Calculated properties

crystal & symmetry & method & density [g/cm³] & mean distance to the nearest neighbour [Å] & lattice constant a [Å] & lattice constant c [Å] & mean distance from the Hf site to its 6 nearest neighbours [Å] & experiment \\
\hline
HfSe2 & P42/mnm & DFT-PBEsol & 7.374 & 2.604 & 6.336 & 3.775 & 2.631 & HfSe2 (P-3m1): density = 7.46 g/cm³ \\